compound	symmetry	system	theory	remark	formation energy [eV per atom]
Hf$_2$STe$_3$	#12	2D form, thickness 1 layer	PET-MAD-S 1.6 (machine-learned potential)	doubtful: it includes the strain energy of another functional's geometry	-1.2